Simulation summary

## trigonal Pd2Ge (space group P31m), Sn incorporated on the Pd sublattice (Sn(Pd)) (11-fold site), 1/18 substitution
AM05 results
near-Fermi-level density of states (DOS, window half-width ≈ 0.4 eV): 0.251 states/eV per atom

## (100)-oriented monoclinic Ga3P2As surface (space group C2/m), 11.8 Å thin film
HISS+SOC results
ionisation energy: 5.22 eV

## cubic NbPdCu4 (space group F-43m), neutral Cu on the Nb site (Cu(Nb)), supercell of 24 atoms
r2SCAN results
mean radial displacement of the defect's first coordination shell (positive outward): 0.001 angstrom
largest displacement of a host atom: 0.101 angstrom

## (001)-oriented tetragonal Fe3Co2 surface (space group I4/mmm), 14.1 Å thin film
BEEF-vdW results
remark: doubtful: it includes the strain energy of another functional's geometry
surface formation energy: 2.58 J m⁻²

## trigonal ordered Hf0.8Zr0.2S1.6Te0.4 (space group P3m1), neutral Te vacancy (V(Te)) (next to 3 Zr), 45-atom supercell, referenced to the pure elements
PET-OMAD-S (machine-learned potential) results
remark: doubtful: it includes the strain energy of another functional's geometry
energy of formation: 1.75 eV

## HfZrSn (space group P4/nmm), (100) surface, 6.1 Å film
r2SCAN results
near-Fermi-level density of states (DOS, window half-width ≈ 0.2 eV): 1.536 states/eV per atom

## monoclinic In2HfSe3 (space group P2_1/m), neutral Hf interstitial (Hf(i)), 48-atom supercell, referenced to the pure elements
PET-OMat-S (machine-learned potential) results
remark: doubtful: it includes the strain energy of another functional's geometry
energy of formation: 1.30 eV

## tetragonal Ni3Cu4 (space group I4/mmm), neutral Cu vacancy (V(Cu)) (site 2 of 2), supercell of 35 atoms
r2SCAN+rVV10 results
near-Fermi-level density of states (DOS, window half-width ≈ 0.4 eV): 0.806 states/eV per atom
largest atomic spin magnetic moment: 0.693 Bohr magnetons